DFT results

We ran r2SCAN meta-GGA on VCrFe$_{14}$ [Cmmm] and found that its average QTAIM atomic volume of V is 10.1 Å3, its average QTAIM atomic volume of Cr is 11.2 Å3 and its average QTAIM atomic volume of Fe is 12.0 Å3. When Ti3PdN [I4/mcm] is calculated with r2SCAN meta-GGA, the average QTAIM atomic volume of Ti is 10.2 Å3, the average QTAIM atomic volume of Pd is 26.3 Å3 and the average QTAIM atomic volume of N is 11.4 Å3.